Calculated properties

1. cubic CdF2, (111) face, t_film = 12.5 Å: HSE06@PBE electron affinity (EA) 4.69 eV; vs observed: CdF2 (fluorite, Fm-3m): electron affinity = 4 eV (single crystal, photoemission yield)
2. CdZnTe2 (space group R3m), (11-20) surface, 9.0 Å film: PW91 electron affinity (EA) 3.80 eV
3. Ga3AsSb2 (space group I-4m2), (100) surface, 4.2 Å film: DFT (PBE) electron affinity (EA) 4.01 eV
4. LaSi2NbO8 (space group I-4m2, no. 119), (100) face, t_film = 10.3 Å: HSEsol electron affinity (EA) 4.20 eV